Simulation summary

compound; space group; case; functional; surface formation energy [J/m2]
TaNb; P42/mmc; (110) surface; r2SCAN meta-GGA; 2.4